Computed values

According to r²SCAN+rVV10, Ba$_{2}$P$_{2}$Se$_{6}$ (P2$_{1}$/c, No. 14) has a ⟨V$_{Bader}$⟩(Ba) of 27.5 Å^3, a ⟨V$_{Bader}$⟩(P) of 14.7 Å^3 and a ⟨V$_{Bader}$⟩(Se) of 33.6 Å^3. According to DFT-r2SCAN, MoZnSr$_{2}$O$_{6}$ (P2$_{1}$/c, No. 14) has an electric field gradient V$_{zz}$ at Sr of -3.22 ×10²¹ V/m², a η of the EFG at Sr of 0.58, a Sr quadrupolar coupling constant C$_{Q}$ (absolute value) of 23.8 MHz, a highest-frequency Sr NQR line of 3.85 MHz, an electric field gradient V$_{zz}$ at Zn of 0.33 ×10²¹ V/m² and a η of the EFG at Zn of 0.22. According to DFT-r2SCAN, Pd$_{8}$AsS$_{2}$ (C2/m, No. 12) has a S quadrupolar coupling constant C$_{Q}$ (absolute value) of 3.08 MHz and a highest-frequency S NQR line of 1.75 MHz. According to r²SCAN+U, NpSc$_{2}$NiO$_{8}$ (C2/m, No. 12) has a mean Bader effective charge Q$_{B}$ of Ni of 1.52 e, a mean Bader effective charge Q$_{B}$ of Sc of 2.12 e, a mean Bader effective charge Q$_{B}$ of Np of 2.99 e and a mean Bader effective charge Q$_{B}$ of O of -1.09 e. According to DFT-r2SCAN, AgRu$_{4}$Zr$_{5}$ (P4/mmm, No. 123) has a reflectivity (450 nm) of 45 %, a reflectivity (550 nm) of 50 %, a reflectivity (633 nm) of 53 % and a reflectivity (650 nm) of 54 %. At the DFT-HSE06 level, Sr6PN2I3 (C2/m) shows a computed E$_{g}$ of 2.64 eV. According to r²SCAN shifted to the HSE06 gap, AcBeKF$_{6}$ (P2$_{1}$/m, No. 11) has an index of refraction at 589 nm approximately perpendicular to the bc-plane of 1.45, a principal refractive index at 589 nm (axis inclined 8° to c) of 1.46 and a RI at 589 nm (along b) of 1.46. At the DFT-r2SCAN level, FrP$_{2}$IO$_{8}$ (C2/m, No. 12) shows a ⟨V$_{Bader}$⟩(Fr) of 41.6 Å^3, a ⟨V$_{Bader}$⟩(P) of 3.0 Å^3, a ⟨V$_{Bader}$⟩(I) of 12.6 Å^3 and a ⟨V$_{Bader}$⟩(O) of 16.6 Å^3. At the DFT-r2SCAN level, NbTi$_{2}$Si (Cmcm, No. 63) shows a Nb quadrupolar coupling constant C$_{Q}$ (absolute value) of 52.1 MHz, a highest-frequency Nb NQR line of 8.09 MHz, an electric field gradient V$_{zz}$ at Si of -1.09 ×10²¹ V/m² and a η of the EFG at Si of 0.62. According to DFT-r2SCAN, Cu2TeSe3 (Cc) has an elastic stiffness C44 of 18.7 GPa, an elastic stiffness C55 of 8.4 GPa, an elastic stiffness C66 of 27.8 GPa, an elastic stiffness C15 of 3.3 GPa, an elastic stiffness C25 of -5.1 GPa and an elastic stiffness C35 of -7.3 GPa. At the DFT-r2SCAN level, Sr3Ag4Al2 (C2/m) shows an average volume per atom of 26.1 Å^3/atom. According to r²SCAN shifted to the HSE06 gap, Rb2PuO3 (C2/m) has an optical absorption edge at 1 μm⁻¹ (direct transitions only) of 2.82 eV, a computed offset of the absorption onset above the band gap of 0.00 eV, an optical absorption edge at 10 μm⁻¹ (direct transitions only) of 3.04 eV, a linear absorption coefficient (direct transitions, 589 nm) of 0.00 per μm and a η$_{max}$ of an ideal 0.5 μm thick solar cell (direct transitions only) of 6.8 %. At the DFT-r2SCAN level, La3Au4In7 (C2/m) shows an Au–In nearest-neighbor distance of 2.73 Å, a La–Au nearest-neighbor distance of 3.35 Å and a La–In nearest-neighbor distance of 3.35 Å. According to DFT-r2SCAN, Zn$_{3}$Mg$_{2}$La (P6/mmm, No. 191) has a shear modulus μ of 40.9 GPa, an elastic modulus (E) of 99.0 GPa, a Poisson coefficient of 0.21, a crystallographic density D$_{x}$ of 5.21 g/cm³, an inverse volume compressibility of 57.0 GPa and a universal elastic anisotropy (A$_{U}$) of 0.14. According to r²SCAN+rVV10, PuCu$_{2}$AgCl$_{8}$ (P$\bar{1}$, No. 2) has a silver site moment of -0.06 μ_B, a copper site moment of -0.35 μ_B and a plutonium site moment of 3.94 μ_B. According to DFT-r2SCAN, AlZrSb$_{2}$ (Amm2, No. 38) has a number of 4d electrons per zirconium atom in filled states of 3.2, a Zr 4d-band center vs. E$_{F}$ (occupied states) of -2.17 eV, a number of 3p electrons per aluminum atom in filled states of 2.0, a number of 5s electrons per antimony atom in filled states of 1.5, a Sb 5s-band center vs. E$_{F}$ (occupied states) of -9.35 eV and a number of 5p electrons per antimony atom in filled states of 3.5.